Calculated properties

r²SCAN+rVV10 predicts that RuOs3Ge4 [R3] (temperature: 300) has a κL,c(300 K) from DFT (r2SCAN) + phonon BTE of 8.77 W/m·K.
r2SCAN meta-GGA predicts that tetragonal MgAl2SnP4 [I-4] (temperature: 300, grain: 20) has a κL,c(300 K) from DFT (r2SCAN) + phonon BTE of 22.36 W/m·K.